MgZn7Se8 [F-43m, no. 216], Ta replacing Zn (Ta_{Zn}), at the 4b lattice site of an ordered alloy, with 4 selenium neighbours averaging 2.47 Å from the site, atoms exchanged with the pure elemental phases / r2SCAN with HSE06 band edges (remark: not checked against measurements) / midgap formation energy 2.14 eV / thermodynamically stable charge state at EF = E_VBM + Eg/2 1 e
ceria (CeO2), Ca replacing Ce (Ca_{Ce}), atoms exchanged with reservoirs of the pure elements / HSE06 (remark: a hybrid suits this metal reservoir poorly; not checked against measurements) / midgap formation energy 5.57 eV / thermodynamically stable charge state at EF = E_VBM + Eg/2 -2 e / formation energy (charge +2, Fermi level at VBM) 4.91 eV / formation energy (charge +1, Fermi level at VBM) 5.29 eV / formation energy (charge -2, Fermi level at VBM) 9.20 eV
MgZn3Se4 [P-43m, no. 215], Cr interstitial defect (Cr_{i}), ordered alloy, elemental reference states for all atomic chemical potentials / r2SCAN with HSE06 band edges (remark: a lower state may be missing; not checked against measurements) / midgap formation energy 1.48 eV / thermodynamically stable charge state at EF = E_VBM + Eg/2 1 e
luzonite Ga3AlAs4 [P-43m, no. 215], Ru replacing Al (Ru_{Al}), ordered alloy, elemental reference states for all atomic chemical potentials / HSE06 (remark: a hybrid suits this metal reservoir poorly; not checked against measurements) / midgap formation energy 2.39 eV / thermodynamically stable charge state at EF = E_VBM + Eg/2 0.00 e / formation energy (charge +1, Fermi level at VBM) 1.64 eV / formation energy (charge 0, Fermi level at VBM) 2.39 eV / formation energy (charge -1, Fermi level at VBM) 3.57 eV / formation energy (charge -2, Fermi level at VBM) 5.15 eV
CdI2-type hafnium disulfide, Br replacing S (Br_{S}), atoms exchanged with reservoirs of the pure elements / HSE06 (remark: not checked against measurements) / midgap formation energy -0.18 eV / thermodynamically stable charge state at EF = E_VBM + Eg/2 1 e / formation energy (charge +1, Fermi level at VBM) -1.11 eV / formation energy (charge 0, Fermi level at VBM) 0.60 eV
Zn4SeS3 [P-43m, no. 215], As interstitial defect (As_{i}), ordered alloy, elemental reference states for all atomic chemical potentials / HSE06 (remark: a lower state may be missing; not checked against measurements) / midgap formation energy 3.92 eV / thermodynamically stable charge state at EF = E_VBM + Eg/2 0.00 e / formation energy (charge +1, Fermi level at VBM) 2.49 eV / formation energy (charge 0, Fermi level at VBM) 3.92 eV / formation energy (charge -1, Fermi level at VBM) 6.03 eV
Al2SbAs [P-4m2, no. 115], Mo replacing Al (Mo_{Al}), ordered alloy, elemental reference states for all atomic chemical potentials / rev-vdW-DF2 with HSE06 band edges (remark: not checked against measurements) / midgap formation energy 3.17 eV / thermodynamically stable charge state at EF = E_VBM + Eg/2 1 e
wurtzite beryllium oxide [P63mc, no. 186], W replacing Be (W_{Be}), atoms exchanged with reservoirs of the pure elements / r2SCAN with HSE06 band edges (remark: not checked against measurements) / midgap formation energy 10.49 eV / thermodynamically stable charge state at EF = E_VBM + Eg/2 1 e
rock-salt PbSe [Fm-3m], K on Pb's site, with the pure elements as reservoirs / rev-vdW-DF2 with HSE06 band edges (remark: not checked against measurements) / midgap formation energy -1.21 eV / thermodynamically stable charge state at EF = E_VBM + Eg/2 -1 e
orthorhombic antimony selenide [Pnma, no. 62], Zr replacing Sb (Zr_{Sb}), Wyckoff position 4c, 5-fold coordinated by Se, mean distance 2.84 Å, elemental reservoirs / rev-vdW-DF2 with HSE06 band edges (remark: not checked against measurements) / midgap formation energy -2.67 eV / thermodynamically stable charge state at EF = E_VBM + Eg/2 1 e
indium antimonide-I, Bi replacing In (Bi_{In}), atoms exchanged with reservoirs of the pure elements / r2SCAN+rVV10 with HSE06 band edges (remark: an unsure finite-size correction; a lower state may be missing; not checked against measurements) / midgap formation energy 1.29 eV / thermodynamically stable charge state at EF = E_VBM + Eg/2 1 e
InAlP2 [P-4m2, no. 115], Mg replacing Al (Mg_{Al}), atoms exchanged with reservoirs of the pure elements / HSE06 (remark: not checked against measurements) / midgap formation energy 0.38 eV / thermodynamically stable charge state at EF = E_VBM + Eg/2 -1 e / formation energy (charge 0, Fermi level at VBM) 1.35 eV / formation energy (charge -1, Fermi level at VBM) 1.51 eV
rhombohedral BaTiO3 [R3m], Pd on Ti's site, with the pure elements as reservoirs / HSE06 (remark: a hybrid suits this metal reservoir poorly; not checked against measurements) / midgap formation energy 8.96 eV / thermodynamically stable charge state at EF = E_VBM + Eg/2 -2 e / formation energy (charge 0, Fermi level at VBM) 9.39 eV / formation energy (charge -2, Fermi level at VBM) 13.12 eV
ScAl7N8 [Cm], Bi on Sc's site, an ordered alloy, with the pure elements as reservoirs / HSE06 (remark: a hybrid suits this metal reservoir poorly; not checked against measurements) / midgap formation energy 7.65 eV / thermodynamically stable charge state at EF = E_VBM + Eg/2 1 e / formation energy (charge +2, Fermi level at VBM) 2.68 eV / formation energy (charge +1, Fermi level at VBM) 4.98 eV / formation energy (charge 0, Fermi level at VBM) 7.86 eV / formation energy (charge -1, Fermi level at VBM) 12.73 eV
Al4Sb3As [P-43m, no. 215], Si replacing Sb (Si_{Sb}), ordered alloy, elemental reference states for all atomic chemical potentials / HSE06 (remark: not checked against measurements) / midgap formation energy 1.01 eV / thermodynamically stable charge state at EF = E_VBM + Eg/2 -1 e / formation energy (charge 0, Fermi level at VBM) 1.54 eV / formation energy (charge -1, Fermi level at VBM) 1.72 eV
Bi3SbTe6 [R-3m], interstitial W, an ordered alloy, with the pure elements as reservoirs / HSE06 (remark: a lower state may be missing; a hybrid suits this metal reservoir poorly; not checked against measurements) / midgap formation energy 2.65 eV / thermodynamically stable charge state at EF = E_VBM + Eg/2 3 e / formation energy (charge +3, Fermi level at VBM) 1.57 eV / formation energy (charge +2, Fermi level at VBM) 2.02 eV / formation energy (charge +1, Fermi level at VBM) 2.66 eV / formation energy (charge 0, Fermi level at VBM) 3.37 eV
YAG (YAG) [Ia-3d, no. 230], Cr interstitial defect (Cr_{i}), atoms exchanged with reservoirs of the pure elements / HSE06 (remark: a lower state may be missing; a hybrid suits this metal reservoir poorly; not checked against measurements) / midgap formation energy 2.94 eV / thermodynamically stable charge state at EF = E_VBM + Eg/2 3 e / formation energy (charge +4, Fermi level at VBM) -7.38 eV / formation energy (charge +3, Fermi level at VBM) -6.49 eV / formation energy (charge +2, Fermi level at VBM) -3.30 eV / formation energy (charge +1, Fermi level at VBM) 1.31 eV
Ga7AlAs8 [F-43m, no. 216], vanadium replacing Al, ordered alloy, elemental reference states for all atomic chemical potentials / r2SCAN with HSE06 band edges (remark: not checked against measurements) / midgap formation energy 1.09 eV / thermodynamically stable charge state at EF = E_VBM + Eg/2 0.00 e
InAl3P4 [P-43m], Mo on Al's site, an ordered alloy, with the pure elements as reservoirs / HSE06 (remark: a hybrid suits this metal reservoir poorly; not checked against measurements) / midgap formation energy 2.90 eV / thermodynamically stable charge state at EF = E_VBM + Eg/2 1 e / formation energy (charge +1, Fermi level at VBM) 1.70 eV / formation energy (charge 0, Fermi level at VBM) 2.90 eV / formation energy (charge -1, Fermi level at VBM) 4.86 eV
GaAlSb2 [P-4m2], Sc on Ga's site, an ordered alloy, with the pure elements as reservoirs / rev-vdW-DF2 with HSE06 band edges (remark: not checked against measurements) / midgap formation energy -0.10 eV / thermodynamically stable charge state at EF = E_VBM + Eg/2 0.00 e
zinc-blende boron phosphide, Gd replacing B (Gd_{B}), atoms exchanged with reservoirs of the pure elements / r2SCAN with HSE06 band edges (remark: not converged with the cell's size; the guest's 4f shell is frozen; not checked against measurements) / midgap formation energy 5.66 eV / thermodynamically stable charge state at EF = E_VBM + Eg/2 0.00 e
α-antimony telluride, Rh replacing Sb (Rh_{Sb}), atoms exchanged with reservoirs of the pure elements / r2SCAN+rVV10 with HSE06 band edges (remark: an unsure finite-size correction; not checked against measurements) / midgap formation energy -0.22 eV / thermodynamically stable charge state at EF = E_VBM + Eg/2 0.00 e
Ge4SeS3 [P-1], Bi on S's site, an ordered alloy, on the 2i site with 3 Ge neighbours at a mean 2.43 Å, with the pure elements as reservoirs / HSE06 (remark: not checked against measurements) / midgap formation energy 1.95 eV / thermodynamically stable charge state at EF = E_VBM + Eg/2 -1 e / formation energy (charge +1, Fermi level at VBM) 1.97 eV / formation energy (charge 0, Fermi level at VBM) 2.25 eV / formation energy (charge -1, Fermi level at VBM) 2.77 eV
rhombohedral bismuth selenide [R-3m, no. 166], Zr replacing Bi (Zr_{Bi}), atoms exchanged with reservoirs of the pure elements / r2SCAN+rVV10 with HSE06 band edges (remark: not checked against measurements) / midgap formation energy -3.20 eV / thermodynamically stable charge state at EF = E_VBM + Eg/2 1 e